DFT results

3R-CuLaO2 (11-20) surface, 9.5 Å thick; GGA-PBEsol; surface energy: 0.79 J/m²
trinickel tetrasulfide [#141], Ni-site Co (6-fold site), sublattice concentration 1/12; GGA-PBEsol; density of states within about 0.4 eV of the Fermi level: 0.555 states/eV per atom
gallium oxide, (100)-oriented slab, approximately 12 Å thick; HSE06+D3(BJ); ionization potential: 8.27 eV
Ga2AlP3 [I-4m2], (100) surface, 5.8 Å film; PBE+D3(BJ) (remark: doubtful: it includes the strain energy of another functional's geometry); surface energy: 1.12 J/m²
ordered Cd0.5Hg0.5Te (11-20) surface [#156], 7.0 Å thick; PW91; ionization potential: 5.35 eV
silicon-I (111) surface, slab thickness 15.8 Å, H-passivated; HSE; calculated smallest direct gap: 2.367 eV [measured: bulk Si (Fd-3m): smallest direct gap 3.48 eV]
ordered Sb2S0.5Se0.5Te2 [#6]; r2SCAN+D4 (remark: doubtful: it includes the strain energy of another functional's geometry); formation energy: -0.15 eV per atom
Mg4TeSe3 [P-43m]; r2SCAN+D3(BJ) (remark: doubtful: it includes the strain energy of another functional's geometry); formation energy: -1.33 eV per atom
TiHf2SiO8 [#44]; GGA-PBE (remark: doubtful: it includes the strain energy of another functional's geometry); formation energy: -3.11 eV per atom
zinc-blende cadmium telluride [#216], Cd-site Ag, sublattice concentration 1/16; DFT-LDA (remark: doubtful: it includes the strain energy of another functional's geometry); substitution energy: 1.18 eV
Sn2Ge4Se3Te3 [#8]; GGA-PBE; calculated band gap: 0.24 eV
ordered NiP0.5As0.5 (010) surface [#12], 7.0 Å thick; GGA-PBEsol; mean distance to the nearest neighbour: 2.212 Å; distance between the film's outermost nuclei: 5.905 Å; shortest distance between two atoms: 2.140 Å
VCrO3 [#161], neutral Cr-site vacancy, pure-element reservoirs, 40-atom supercell; GGA-PBEsol; formation energy: 1.37 eV
Au5Ba [#191]; r²SCAN; density of states within about 0.4 eV of the Fermi level: 0.381 states/eV per atom
ordered In0.5Ga0.5Sb (11-20) surface [#156], 4.4 Å thick; GGA-PBE (remark: doubtful: it includes the strain energy of another functional's geometry); surface energy: 0.28 J/m²
nisbite (nickel diantimonide), (100)-oriented surface, 10.4 Å thick; DFT-LDA; calculated band gap: 0.00 eV